Calculated properties

| Crystal | Space group | System | Theory | Remark | Result |
|---|---|---|---|---|---|
| Hf2Pt2GeSn | R3m | - | PET-MAD-S 1.6 (machine-learned potential) | - | atomic volume 20.2 Å³ per atom |
| Al5PAs4 | I-4 | - | HLE17 | - | calculated lowest direct bandgap 2.697 eV |
| CaRh3SnGe | P-6m2 | - | OFR2 | doubtful | density of states within about 0.4 eV of the Fermi energy 0.482 states/eV per atom |
| Ag2CdSiS2Se2 | Fmm2 | - | optB86b-vdW | - | calculated electronic band gap 0.46 eV |
| ZnGa3 | I4/mmm | - | GGA-PBEsol | - | atomic volume 16.8 Å³ per atom |
| CaRhGe3 | I4mm | - | r²SCAN | - | phonon-limited in-plane resistivity ρ_ab at room temperature 36.17 micro-ohm cm; phonon-limited resistivity along the c axis at room temperature 25.60 micro-ohm cm; electron-phonon coupling constant λ 0.546; electron mean free path (EMFP) at room temperature 6.342 nm |
| KScGeBr3Cl3 | P1 | - | GGA-PBEsol | doubtful | electron effective mass m* 8.36 m_0 |
| CaZnP | C2/m | - | r2SCAN+rVV10 | - | calculated lowest direct bandgap 0.987 eV |
| Mg2HgZnSe4 | P-4m2 | - | MS2 | - | calculated electronic band gap 1.45 eV |
| HfSi5C4Ge2 | P3m1 | - | r²SCAN | without LO-TO splitting | highest phonon wavenumber at q = 0 (without LO–TO splitting) 872 1/cm |
| Hf4Se3S5 | P3m1 | - | HSE06+D3(BJ) | - | formation enthalpy -1.75 eV per atom |
| CdHg3Te4 | I-42m | at 3 GPa | r²SCAN | - | atomic volume 33.2 Å³ per atom |